DFT results

CuCo$_2$Se$_3$ in Cmcm / r²SCAN+rVV10 / total magnetic moment per atom 0.00 μB per atom
Cs$_3$TlSc$_2$Te$_6$ in C2/c / hybrid DFT (HSE06) / total magnetic moment per atom 0.00 μB per atom
ScCrTe$_2$ in P$\bar{3}$m1 / DFT (r2SCAN) / total magnetic moment per atom 0.00 μB per atom
Fe$_2$AlSn in Fm$\bar{3}$m / DFT (r2SCAN) / total magnetic moment per atom 0.00 μB per atom
HfCO$_4$ in P1 / r²SCAN+rVV10 / total magnetic moment per atom 0.00 μB per atom
ZnMn$_2$SiS$_5$ in I4/mmm / r²SCAN+rVV10 / total magnetic moment per atom 0.00 μB per atom
CaTi2CN2 in P-3m1 / DFT (r2SCAN) / total magnetic moment per atom 0.00 μB per atom
LaAlGe$_3$ in R3m / DFT (r2SCAN) / total magnetic moment per atom 0.00 μB per atom